Formula & Symmetry & Theory & RPA bulk modulus [GPa] & observed \\
\hline
CdGa4P4S & R3m & the RPA on the bulk modulus (on r²SCAN's orbitals) & 85.8 & - \\
tetragonal trinickel phosphide & I$\bar{4}$, No. 82 & the RPA on the bulk modulus (on r²SCAN's orbitals) & 203 & bulk modulus 195 GPa (schreibersite, 298 K, isothermal, 3rd-order Birch-Murnaghan fit, powder and single-crystal data combined, synchrotron XRD compression) \\
orthorhombic ZnAlSbTe & Pmm2, No. 25 & the RPA on the bulk modulus (on r²SCAN's orbitals) & 52 & - \\
tetragonal Cu$_{2}$ZnSiTe$_{4}$ & I$\bar{4}$, No. 82 & the RPA on the bulk modulus (on r²SCAN's orbitals) & 57.4 & - \\
chalcopyrite copper aluminum sulfide & - & the RPA on the bulk modulus (on r²SCAN's orbitals) & 81 & bulk modulus 94 GPa (chalcopyrite) \\
monoclinic Y$_{2}$Mo$_{3}$Si$_{4}$ & P2$_{1}$/c, No. 14 & the RPA on the bulk modulus (on r²SCAN's orbitals) & 155 & - \\
monoclinic Ra$_{3}$SrN$_{2}$F$_{2}$ & Cm, No. 8 & the RPA on the bulk modulus (on r²SCAN's orbitals) & 48.7 & - \\
orthorhombic TiMoB & Cmcm, No. 63 & the RPA on the bulk modulus (on r²SCAN's orbitals) & 234 & - \\
CuAl5S8 & F-43m & the RPA on the bulk modulus (on r²SCAN's orbitals) & 97.8 & - \\
cubic Mg$_{6}$TiO$_{8}$ & Fm$\bar{3}$m, No. 225 & the RPA on the bulk modulus (on r²SCAN's orbitals) & 146 & - \\
layered hexagonal MgMoN$_{2}$ & - & the RPA on the bulk modulus (on r²SCAN's orbitals) & 258 & - \\
delafossite YCuO$_{2}$ & R$\bar{3}$m, No. 166 & the RPA on the bulk modulus (on r²SCAN's orbitals) & 124.3 & - \\
Ca2Al3Si & R-3m & the RPA on the bulk modulus (on r²SCAN's orbitals) & 64 & - \\
orthorhombic ZnInAlO$_{4}$ & Cmcm, No. 63 & the RPA on the bulk modulus (on r²SCAN's orbitals) & 175 & - \\
monoclinic Ca$_{2}$Cu$_{2}$Si & C2/c, No. 15 & the RPA on the bulk modulus (on r²SCAN's orbitals) & 61.2 & - \\
orthorhombic Sc$_{3}$TaN$_{4}$ & Cmmm, No. 65 & the RPA on the bulk modulus (on r²SCAN's orbitals) & 247 & - \\